1. RuIr2Co2 (space group P-3m1), (10-10) surface, thickness t = 9.2 Å: mBEEF net magnetic moment μ 0.8 Bohr magnetons per atom